Q: What does r2SCAN+rVV10 give for a free-standing (-111) film of 5 cation layers cut from monoclinic (P21/c) ZrO2 (with 4 HF taken up on each face per 44 Å² cell) (remark: not checked against measurements)?
A: The surface stress component parallel to the 6.76 Å lattice vector (positive = tensile) is -0.36 N/m, the surface stress σs perpendicular to the 6.76 Å cell vector (negative if compressive) is -0.57 N/m and the magnitude of the surface shear stress along the 6.76 Å cell edge is 0.22 N/m.